Calculated properties

r2SCAN predicts that Re on Ta's site in rock-salt TaC [Fm-3m] (remark: not checked against measurements) has an isotropic elastic dipole (positive for lattice expansion) of -4.0 eV. HSE06 predicts that a P–Bi defect pair (P_Ge–Bi_Ge) in Ge (lowest-energy configuration for each charge state) (remark: the pair may not be bound) has an isotropic elastic dipole in charge state +2 with the Fermi level at the VBM (positive for lattice expansion) of 6.8 eV. HSE06 predicts that Mg-site vanadium in MgO (lowest-energy configuration for each charge state) (remark: the supercell may bias an open shell's anisotropy; not checked against measurements) has a principal value of the isotropic elastic dipole tensor, P, for q = 0 (positive = expansive) of 1.8 eV. r2SCAN predicts that W on In's site in zinc-blende InP [F-43m] (in its lowest form at each charge) has a principal value of the isotropic elastic dipole tensor, P, for q = 0 (positive = expansive) of -4.2 eV. RPBE gives a substitutional Re impurity in Co [Fm-3m, No. 225] (remark: this method missed its lab check) an isotropic elastic dipole (positive for lattice expansion) of 4.7 eV. r2SCAN predicts that Zn-site Sn in ZnTe (lowest-energy configuration for each charge state) (remark: not checked against measurements) has a principal value of the isotropic elastic dipole tensor, P, for q = 0 (positive = expansive) of 9.0 eV. DD-r²SCAN predicts that Pb on Zn's site in zinc-blende ZnSe [F-43m] (in its lowest form at each charge) (remark: not checked against measurements) has a principal value of the isotropic elastic dipole tensor, P, for q = 0 (positive = expansive) of 11.0 eV. RPBE predicts that Zr-site Ti in rock-salt ZrN (remark: not checked against measurements) has an isotropic elastic dipole (positive for lattice expansion) of -6.4 eV. DD-r²SCAN predicts that Ga-site Bi in GaAs (lowest-energy configuration for each charge state) has an isotropic elastic dipole in charge state +1 with the Fermi level at the VBM (positive for lattice expansion) of 10.3 eV. r2SCAN predicts that Sn on Zn's site in zinc-blende ZnS [F-43m] (in its lowest form at each charge) (remark: not checked against measurements) has an isotropic elastic dipole in charge state +1 with the Fermi level at the VBM (positive for lattice expansion) of 9.6 eV. r2SCAN predicts that Tc on Ga's site in zinc-blende GaP [F-43m] (in its lowest form at each charge) (remark: not checked against measurements) has an isotropic elastic dipole in charge state +1 with the Fermi level at the VBM (positive for lattice expansion) of 0.1 eV. PBEsol gives a Ga interstitial defect in fluorite CaF2 (lowest-energy state along the hop path) (remark: a rival form or path lies close; not checked against measurements) an isotropic elastic dipole in charge state +1 with the Fermi level at the VBM (positive for lattice expansion) of 11.0 eV. DD-r²SCAN gives Y-site Sb in cubic Y2O3 [Ia-3, No. 206] (lowest-energy configuration for each charge state) (remark: not checked against measurements) a principal value of the isotropic elastic dipole tensor, P, for q = 0 (positive = expansive) of 2.1 eV. HSE06 predicts that B-site Cr in cubic BAs [F-43m, No. 216] (lowest-energy configuration for each charge state) (remark: not checked against measurements) has an isotropic elastic dipole in charge state +1 with the Fermi level at the VBM (positive for lattice expansion) of 14.5 eV. PBEsol predicts that a substitutional Y impurity in bcc Ta (remark: this method missed its lab check) has an isotropic elastic dipole (positive for lattice expansion) of 9.8 eV. HSE06 gives a S–C defect pair (S_N–C_B) in BN [F-43m, No. 216] (lowest-energy configuration for each charge state) (remark: the pair may not be bound; not checked against measurements) an isotropic elastic dipole in charge state +2 with the Fermi level at the VBM (positive for lattice expansion) of 20.9 eV.